Compound, Symmetry, experiment, Functional, Formation energy [eV atom⁻¹]
CaNbO4, P-1, -, HSE, -2.72
monoclinic As2 Ba1 Ga2, "P2_1/c, #14", -, r2SCAN+rVV10, -0.81
rhombohedral ordered DySe0.5S0.5, "R3m, #160", -, r2SCAN+rVV10, -2.21
V5Te8, C2/m, -, r2SCAN+rVV10, -0.42
SrB2S4, P21/c, -, HSE, -1.06
Sr3ZrSn12O16, P1, -, r²SCAN, -1.75
HgTe, F-43m, formation enthalpy -33.9 kJ/mol (298 K), r2SCAN+rVV10, -0.16
Rb2NiAs2, Cmcm, -, r2SCANh, -0.56